PBEsol gives In7P2Sb5 (R3m) a shear modulus (Hill average) of 21.57 GPa, a Young's modulus (Hill average) of 56.12 GPa, an elastic constant C11 of 78.53 GPa, an elastic constant C12 of 33.67 GPa, an elastic constant C13 of 27.42 GPa and an elastic constant C33 of 89.07 GPa.
r2SCAN+D3(BJ) gives Al3 As6 In4 P1 (R3m) a hole mass (harmonic mean over directions) of 0.190 m_e.
GAM predicts that N4 Nb1 Ru3 (Pm-3m) (remark: doubtful) has a largest spin moment on one atom of 0.771 μB.
r2SCAN predicts that Br6 Li2 Na1 Sb1 (R-3) has a static dielectric constant of 12.6.
PET-OMat-S (machine-learned potential) gives Ag1 Au1 Ga4 In2 La2 (C2) (+1.6% biaxial strain in the (001) plane) a volume of 23.2 Å³ per atom.
PET-OMat-S (machine-learned potential) gives Al3 P2 Sb1 (I-4m2) (on the lattice of Al3P2As) (remark: without LO-TO splitting) a highest zone-center phonon frequency of 446 cm⁻¹.
WC predicts that Au1 In1 Zr1 (F-43m) has a formation energy of -0.56 eV per atom.
r2SCAN predicts that Cu1 Ni7 (Fm-3m) (on the lattice of Ni7Ag) has a mean distance to the nearest neighbour of 2.524 Å and a mean distance from the Cu site to its 12 nearest neighbours of 2.524 Å.